DFT results

Formula	Space group	Method	Result
Sc2ZrTe4	No. 12	r²SCAN+rVV10	volume 28 Å³/atom
CaTaB4	P6/mmm	DFT (r2SCAN)	ρ 7.06 g/cm³; formation energy with respect to competing phases -9 meV/atom; cohesive energy (E_coh) 6.40 eV atom⁻¹; density of states at the Fermi energy 0.30 per eV per atom